GaN(10-10) fully terminated with F on the top Ga atoms and H on the top N atoms, one per atom, recoil ejection of GaF from the surface, outward momentum normal to the surface imparted to the entire GaF moiety, attached via 3 Ga–N bonds with its Ga lying 1.60 Å beneath the topmost atom, 0.99 nm² simulation cell, 0 K by r2SCAN molecular dynamics (remark: not checked against measurements) -> outward kinetic energy left to the GaF once it has escaped (estimated after a recoil of 11.17 eV) 0.68 eV, outward kinetic energy left to the GaF once it has escaped (estimated after a recoil of 12.15 eV) 1.93 eV
MgZnO2, Pmc2₁ phase, with 12.5% of Zn replaced by Sn (2.6 × 10^21 cm^-3), ordered alloy, periodic dopants in charge state q = 0, undoped lattice parameters from r2SCAN, w/o SOC by TASK on r2SCAN geometries (remark: not checked against measurements; the host is distorted throughout the cell) -> calculated mean energy of the second-lowest impurity band in the gap (above the valence band edge) 1.59 eV, calculated bottom of the second-lowest impurity band in the gap (above the valence band edge) 1.27 eV, calculated top of the second-lowest impurity band in the gap (above the valence band edge) 1.73 eV, filling of the second-lowest impurity band in the gap 100 %, share on Sn of the second-lowest impurity band in the gap 26 %, share on Sn's neighbors of the second-lowest impurity band in the gap 52 %
Ni adatom formation via Ni(CH3N(CH3)CH2CHN(CH3)CH3)* → Ni* + CH3N(CH3)CH2CHN(CH3)CH3* on the Al-terminated (100) face of NiAl by r2SCAN+rVV10//rev-vdW-DF2 (remark: the same calculation in rev-vdW-DF2 missed its lab check) -> activation barrier from the adsorbed reactant 1.37 eV
layered hexagonal (held flat) GaN with Gd on 33.3% of the cation sites, clamped to the wurtzite phase's (0001) plane at -2% biaxial strain, one quasi-random Ga32Gd16N48 cell by r2SCAN+rVV10 -> mean Bader charge of Ga 1.58 e, mean Bader charge of Gd 1.91 e, mean Bader charge of N -1.69 e
tetragonal rutile SnO2, Re dopant on a Sn site, total magnetic moment 2 μB for q = +1 and 3 μB for q = 0 by HSE -> mass-weighted displacement ΔQ between the charge states (+1/0) 1.32 amu^½ Å, largest displacement of an atom between the charge states (+1/0) 0.09 Å
monoclinic (P21/c) Hf0.5Zr0.5O2 with Al on 6.25% of the cation sites and H on 3.12% of the anion sites, stress-free, one quasi-random Hf15Zr15Al2O62H2 cell by LDA -> mean static permittivity (at fixed strain) 18.0, lowest principal static permittivity (at fixed strain) 14.9, middle principal static permittivity (at fixed strain) 18.5, highest principal static permittivity (at fixed strain) 20.5
reaction Co(Me-amd)2* → Co(CH3NC(CH3)NCH2)(Me-amd)* + H* on Co/Si-terminated CoSi(100) precovered with 14.1 Si per nm², 1.56 nm² cell, Me-amd: N,N'-dimethylacetamidinate by harmonic transition-state theory on r2SCAN+rVV10//rev-vdW-DF2 (remark: the same calculation in rev-vdW-DF2 missed its lab check on clean surfaces' barriers; the surface itself rearranges; the slab's lower magnetic state isn't used; may be too fast, as any rise to the separated fragments isn't counted; may be bound too weakly, as this method favours another spin) -> log10 of the forward rate constant in s⁻¹ (200 °C) -0.9, log10 of the forward rate constant in s⁻¹ (300 °C) 1.5, log10 of the forward rate constant in s⁻¹ (400 °C) 3.2, log10 of the reaction probability per collision from the gas (300 °C) 0.0
vacancy-compensated, anion-doped Pca2₁ Hf0.5Zr0.5O2 with C on 1.56% of anion sites and 1.56% of O sites empty, 0 GPa, one Hf16Zr16CO62 quasirandom supercell, spatially uniform +P to −P switching, tetragonal pathway by GGA-PBEsol (remark: not checked against measurements) -> switching barrier 32.9 meV per formula unit, energy of the reversed state relative to the start, with the dopants left in place -0.8 meV per formula unit, spontaneous polarization (half the charge switched along c) 47.6 μC/cm²